DFT results

## FeOs (No. 187)
r2SCAN results
calculated density: 15.67 g/cm³
cohesive energy per atom: 6.24 eV per atom
D(EF): 0.734 per eV per atom

## Ga2Te5 (No. 87)
r²SCAN+rVV10 results
B0: 24 GPa